Simulation summary

compound	space group	theory	result
Mg-Ir-Cu compound Mg2IrCu3	R-3m	DFT-r2SCAN	mean Bader basin volume V_Bader of Mg 6.0 Å^3; mean Bader basin volume V_Bader of Ir 28.4 Å^3; mean Bader basin volume V_Bader of Cu 15.4 Å^3
ZrTiSbP	P-3m1	DFT-r2SCAN	mean Bader basin volume V_Bader of Zr 14.5 Å^3; mean Bader basin volume V_Bader of Ti 10.7 Å^3; mean Bader basin volume V_Bader of Sb 30.2 Å^3; mean Bader basin volume V_Bader of P 23.2 Å^3
strontium copper nickel fluoride (SrCuNi2F8)	Cmmm	r2SCAN+U	mean Bader basin volume V_Bader of Sr 16.4 Å^3; mean Bader basin volume V_Bader of Cu 9.0 Å^3; mean Bader basin volume V_Bader of Ni 9.5 Å^3; mean Bader basin volume V_Bader of F 14.2 Å^3
silver bismuth chloride (AgBiCl4)	C2/c	r2SCAN+rVV10	mean Bader basin volume V_Bader of Ag 19.4 Å^3; mean Bader basin volume V_Bader of Bi 20.3 Å^3; mean Bader basin volume V_Bader of Cl 31.6 Å^3
Ta-Mn-Co compound Ta4MnCo	I422	DFT-r2SCAN	mean Bader basin volume V_Bader of Ta 16.4 Å^3; mean Bader basin volume V_Bader of Mn 14.1 Å^3; mean Bader basin volume V_Bader of Co 15.0 Å^3
C12OBr10	P-1	r2SCAN+rVV10	mean Bader basin volume V_Bader of C 9.3 Å^3; mean Bader basin volume V_Bader of O 12.9 Å^3; mean Bader basin volume V_Bader of Br 33.4 Å^3
Tl2AtBr	R-3m	r2SCAN+rVV10	mean Bader basin volume V_Bader of Tl 33.4 Å^3; mean Bader basin volume V_Bader of At 53.2 Å^3; mean Bader basin volume V_Bader of Br 38.7 Å^3
C14H10F6N2	P-1	r2SCAN+rVV10	mean Bader basin volume V_Bader of C 8.0 Å^3; mean Bader basin volume V_Bader of H 6.6 Å^3; mean Bader basin volume V_Bader of N 21.8 Å^3; mean Bader basin volume V_Bader of F 14.3 Å^3
lithium silver telluride (LiAg3Te2)	C2/m	DFT-r2SCAN	mean Bader basin volume V_Bader of Li 4.6 Å^3; mean Bader basin volume V_Bader of Ag 20.5 Å^3; mean Bader basin volume V_Bader of Te 40.3 Å^3
MnPuF6·3H2O	Cc	r2SCAN+U	mean Bader basin volume V_Bader of Mn 10.0 Å^3; mean Bader basin volume V_Bader of Pu 14.4 Å^3; mean Bader basin volume V_Bader of O 16.7 Å^3; mean Bader basin volume V_Bader of H 1.8 Å^3; mean Bader basin volume V_Bader of F 13.9 Å^3
Ba-Au-In compound BaAu3In	Cmcm	DFT-r2SCAN	mean Bader basin volume V_Bader of Ba 25.4 Å^3; mean Bader basin volume V_Bader of Au 27.4 Å^3; mean Bader basin volume V_Bader of In 21.1 Å^3
Na2Ni3F8	C2/m	r2SCAN+U	mean Bader basin volume V_Bader of Na 8.6 Å^3; mean Bader basin volume V_Bader of Ni 8.8 Å^3; mean Bader basin volume V_Bader of F 14.7 Å^3
cesium plutonium bromide (Cs2PuBr6)	Fm-3m	r2SCAN+U	mean Bader basin volume V_Bader of Cs 40.6 Å^3; mean Bader basin volume V_Bader of Pu 18.9 Å^3; mean Bader basin volume V_Bader of Br 41.1 Å^3
Ca2Zn6Ge3	P-62m	DFT-r2SCAN	mean Bader basin volume V_Bader of Ca 14.2 Å^3; mean Bader basin volume V_Bader of Zn 16.9 Å^3; mean Bader basin volume V_Bader of Ge 25.1 Å^3
PoS2	C2/m	r2SCAN+rVV10	mean Bader basin volume V_Bader of Po 32.0 Å^3; mean Bader basin volume V_Bader of S 24.4 Å^3
MgIn2Te4	R-3m	r2SCAN+rVV10	mean Bader basin volume V_Bader of Mg 6.6 Å^3; mean Bader basin volume V_Bader of In 24.7 Å^3; mean Bader basin volume V_Bader of Te 45.7 Å^3
Ag-In-Ga compound AgInGa2	P21/m	DFT-r2SCAN	mean Bader basin volume V_Bader of Ag 20.6 Å^3; mean Bader basin volume V_Bader of In 22.0 Å^3; mean Bader basin volume V_Bader of Ga 19.4 Å^3
C15 HfNi2	-	DFT-r2SCAN	mean Bader basin volume V_Bader of Hf 13.6 Å^3; mean Bader basin volume V_Bader of Ni 13.4 Å^3
Ba2GeSi3O10	P21	DFT-r2SCAN	mean Bader basin volume V_Bader of Ba 25.4 Å^3; mean Bader basin volume V_Bader of Ge 8.1 Å^3; mean Bader basin volume V_Bader of Si 2.8 Å^3; mean Bader basin volume V_Bader of O 17.8 Å^3
(H3O)4(SO4)2·9H2O	Cm	r2SCAN+rVV10	mean Bader basin volume V_Bader of H 1.5 Å^3; mean Bader basin volume V_Bader of S 3.5 Å^3; mean Bader basin volume V_Bader of O 17.9 Å^3
iron titanium fluoride (FeTiF6)	C2	r2SCAN+U	mean Bader basin volume V_Bader of Fe 9.7 Å^3; mean Bader basin volume V_Bader of Ti 6.5 Å^3; mean Bader basin volume V_Bader of F 14.2 Å^3
C15H17BrO3S	P-1	r2SCAN+rVV10	mean Bader basin volume V_Bader of C 9.4 Å^3; mean Bader basin volume V_Bader of H 6.6 Å^3; mean Bader basin volume V_Bader of O 17.0 Å^3; mean Bader basin volume V_Bader of S 6.8 Å^3; mean Bader basin volume V_Bader of Br 35.2 Å^3
AgSnSb2Te4	P2/m	r2SCAN+rVV10	mean Bader basin volume V_Bader of Ag 21.8 Å^3; mean Bader basin volume V_Bader of Sn 24.9 Å^3; mean Bader basin volume V_Bader of Sb 26.9 Å^3; mean Bader basin volume V_Bader of Te 33.6 Å^3
CaPdAs	I41md	DFT-r2SCAN	mean Bader basin volume V_Bader of Ca 13.9 Å^3; mean Bader basin volume V_Bader of Pd 24.3 Å^3; mean Bader basin volume V_Bader of As 25.9 Å^3